| crystal | case | functional | remark | Cl 2p3/2 BE shift, initial-state part (adsorbate-free surface WF added, reference: Cl bonded to Si in gas-phase SiH2Cl2) [eV] |
|---|---|---|---|---|
| NH/TiN(111) (1 ML, bulk-continuation N sites) | Cl atom (in ClH2Si; bonded to Si; accepting 2 H bonds from N) of the adsorbed product of the step N-H* + SiH2Cl2 → N-SiH2Cl* + HCl, at a coverage of 1.08/nm² | r2SCAN ΔSCF on r2SCAN+rVV10 geometries | not checked against measurements; an idealized termination; the product may have lower forms | -1.68 |